Computed values

Calculations on Al3GaInSb5 (R3m) (biaxially strained by -3% in the (0001) plane) with HSE06 yield a cell volume per atom of 29.1 Å^3/atom.

With r²SCAN+D3(BJ), we obtain for BSe (R-3m) (under 1 GPa pressure) a calculated electronic band gap of 1.93 eV.

With r2SCAN, we obtain for SnAuIn (I4/mmm) a volumetric mass density of 10.23 g/cm^3, a nearest-neighbor distance averaged over all atoms of 2.847 angstrom, a lattice constant a of 4.183 angstrom, a c of 15.97 angstrom and an average In-site bond length (12 nearest neighbors) of 3.213 angstrom.

With PET-MAD-S 1.6 (machine-learned potential), we obtain for CdLaPS (R-3m) a softest optical mode frequency at q = 0 (negative if unstable) of 52.72 cm⁻¹.